{"formula": "MFM capacitor at V = 0 (film: Pca21 Hf₀.₅Zr₀.₅O₂ (001), both electrodes: TiN (111) with Ti termination)", "case": "8 cation planes thick, ordered alloy, rock-salt TiN strained to fit the film, abrupt single-domain model, polarization counted from cubic fluorite, with 1/2 N added for each outermost cation at its top interface, at the top electrode", "xc": "spin-polarized r2SCAN+rVV10 on geometries relaxed without spin", "remark": "the same calculation in r2SCAN+rVV10 missed its lab check; a band edge is near the Fermi level in r2SCAN+rVV10, so carriers may spill into the film; includes any change in the interface's bonding", "electron barrier change ΔΦ_n upon polarization switching (away from the electrode minus toward it) [eV]": 0.78}
{"formula": "Ru (ruthenium)", "sg": "P6₃/mmc, #194", "case": "freestanding nanowire (growth direction [10-10], diameter 0.61 nm), 10 atoms per unit cell, T = 300 K, transport along the wire axis", "xc": "RPBE on rescaled r2SCAN geometries", "remark": "not checked against measurements; functionals differ widely on its moments", "ballistic-limit conductance (chemical potential shift Δμ = -0.2 eV) [G₀]": 3.19, "ballistic-limit conductance (chemical potential shift Δμ = -0.1 eV) [G₀]": 3.19, "ballistic-limit conductance (chemical potential shift Δμ = +0.1 eV) [G₀]": 4.28, "ballistic-limit conductance (chemical potential shift Δμ = +0.2 eV) [G₀]": 3.92}
{"formula": "HfCu₂P₂", "sg": "P-3m1, #164", "case": "at the r2SCAN equilibrium geometry", "xc": "HSE06 hybrid DFT", "areal ballistic conductance for transport normal to the (0001) plane [×10¹⁵ S/m²]": 0.152, "areal ballistic conductance for transport normal to the (10-10) plane [×10¹⁵ S/m²]": 0.118, "areal ballistic conductance for transport normal to the (11-20) plane [×10¹⁵ S/m²]": 0.115, "areal ballistic conductance for transport normal to the (10-11) plane [×10¹⁵ S/m²]": 0.125}
{"formula": "TaF(OH)(g) dissociating to TaF(g) and OH(g)", "xc": "CCSD(T)//ωB97X-D3(BJ)", "remark": "not checked against measurements; a ground state's spin is unsure; spin-contaminated", "0 K bond dissociation energy [eV]": 5.39}
{"formula": "one adsorbed Mo atom on an Zr(0001) substrate", "xc": "transition-state theory on r2SCAN+rVV10 with PBEsol's prefactor", "remark": "this method missed its lab check on barriers; functionals disagree on its spin; the slab's magnetism may be an artefact; the prefactor is assumed, and may be tenfold off", "per-path rate constant for adatom exchange with a surface atom at 25 °C [s⁻¹]": 35000, "per-path rate constant for adatom exchange with a surface atom at 100 °C [s⁻¹]": 1.3e+06, "per-path rate constant for adatom exchange with a surface atom at 250 °C [s⁻¹]": 7.9e+07, "per-path rate constant for adatom exchange with a surface atom at 400 °C [s⁻¹]": 7.7e+08}
{"formula": "F on O's site in amorphous In-Ga oxide (In:Ga = 1:2)", "case": "at an O site originally bonded to Ga at 1.84 Å, In at 2.11 Å, In at 2.19 Å, Fermi level at the conduction band minimum, against ½F2 and ½O2", "xc": "r2SCAN meta-GGA", "remark": "a learned potential made the glass; not checked against measurements; one site in one model", "formation energy at charge +1 [eV]": -0.54, "formation energy at charge -1 [eV]": 0.35}
{"formula": "clean (110) facet of Mo", "case": "tetrakis(dimethylamido)hafnium adsorbed on a full inhibitor layer of pyridine (bound by pyridine → C5H4N* + ½ H2; 4.6 per nm²), less one molecule per cell,, 1.54 nm² supercell", "xc": "transition-state theory on optB88-vdW//r2SCAN+rVV10", "remark": "not checked against measurements; with estimated vibrations", "log10 k_des (k_des in s⁻¹) for desorption of the intact molecule at 150 °C": 10.9, "log10 k_des (k_des in s⁻¹) for desorption of the intact molecule at 250 °C": 12.5}
{"formula": "interstitial O in amorphous InGaZnO4 (cooled at 270 K/ps)", "case": "at a site where it rests at charge 0 as a peroxide ion, with O bonded to Zn at 1.91 Å, Ga at 2.05 Å, and O bonded to Ga at 1.98 Å, Zn at 1.99 Å", "xc": "DD-PBE0", "remark": "a learned potential made the glass; not checked against measurements, and a related check on crystals missed; one site in one model", "trap depth E_c − E_t (0/2-) [eV]": 1.53, "trap level E_t − E_v (0/2-) [eV]": 1.90}
{"formula": "bare RuAl(110) surface", "case": "C atom (bonded to H and 2 C; one of 2 alike) of intact adsorbed NiCp2, coverage 1.00 × 10¹⁴ cm⁻²", "xc": "r2SCAN ΔSCF on r2SCAN+rVV10 geometries", "remark": "not checked against measurements; partly dissociated, with a bond stretched by over 18%", "ΔE_B(C 1s) relative to C bound to 4 H in CH₄(g), with the adsorbate-free work function φ added to the Fermi-referenced E_B [eV]": -2.33, "initial-state component of the C 1s XPS chemical shift with respect to C coordinated by 4 H in gaseous CH₄, after addition of the adsorbate-free substrate's work function [eV]": 1.90, "C 1s binding-energy shift due to final-state effects, relative to carbon bonded to 4 hydrogen atoms in gaseous CH₄, after adding the work function of the surface without adsorbates [eV]": -4.23}
{"formula": "CH2CHI adsorbed on Pt(111)", "xc": "r2SCAN+rVV10//rev-vdW-DF2", "remark": "the same calculation in rev-vdW-DF2 missed its lab check on binding energies", "Gibbs adsorption energy within the harmonic approximation at 200 °C and 10 Pa [eV]": -1.26, "Gibbs adsorption energy within the harmonic approximation at 300 °C and 10 Pa [eV]": -0.98, "Gibbs adsorption energy within the harmonic approximation at 400 °C and 10 Pa [eV]": -0.70}
{"formula": "hydrolysis of the Si–H bond of SiF₃-H in water", "case": "associative mechanism, in pure water, 3 extra water molecules treated explicitly", "xc": "ωB97M-V/SMD//B3LYP-D4", "remark": "this method missed its lab check; the change with temperature is unreliable", "Gibbs free energy barrier at 80 °C (largest rise from the reactants or any preceding minimum) [kJ/mol]": 72.7, "lg(k/s⁻¹) per bond from Eyring theory in pure H2O at 80 °C": 2.1, "Gibbs free energy barrier at 160 °C (largest rise from the reactants or any preceding minimum) [kJ/mol]": 85.1, "lg(k/s⁻¹) per bond from Eyring theory in pure H2O at 160 °C": 2.7}
{"formula": "CoSi₂ (cobalt disilicide)", "sg": "Fm-3m, #225", "case": "randomly distributed Co vacancies, c = 5.8/100 per lattice site, or 17% relative to Co sites only", "xc": "GGA-PBEsol", "DOS at E_F [states/(eV atom)]": 0.30}
{"formula": "glassy Ga₂O₃", "case": "Ga atom (bonded to 5 O at 1.85 to 2.11 Å), pristine, quenched model 1", "xc": "r2SCAN with semicore states", "remark": "such values missed their lab check; a learned potential made the glass", "⁷¹Ga quadrupole coupling constant (C_Q) [MHz]": -22.4}
{"formula": "MoSi₂ (molybdenum disilicide)", "sg": "I4/mmm, #139", "case": "C11b structure, uniaxial tension along [100], all other stress components relaxed", "xc": "r2SCAN meta-GGA", "remark": "not checked against measurements; in r2SCAN an instability sets in before the peak", "engineering tensile strain at peak stress [%]": 16.4}
{"formula": "Ge (germanium)", "sg": "Fd-3m, #227", "case": "intrinsic stacking fault (ISF) on (111), hole concentration 2×10²⁰ cm⁻³", "xc": "r2SCAN meta-GGA", "remark": "not checked against measurements", "fault energy per unit area [mJ/m²]": 76.0}
{"formula": "free-standing HfO₂ slab (parent phase: polar orthorhombic Pca21, orientation: (111), cation layers: 3)", "case": "polar c direction, relaxed lateral lattice parameters, as-cut area basis, both faces bare", "xc": "PBEsol on r2SCAN+rVV10 geometries", "remark": "not checked against measurements; includes the effect of the field from its faces' net charge", "surface excess energy per unit area relative to the parent crystal, averaged over both sides [J/m²]": 1.278, "energy with respect to the bulk monoclinic (P21/c) phase [meV per cation]": 657.2}